Task: estimate the HSE06@PBE result for a (11-20)-oriented surface of GaCaGeH (P3m1, trigonal) (6.2-Å-thick slab).
Answer: IP 4.25 eV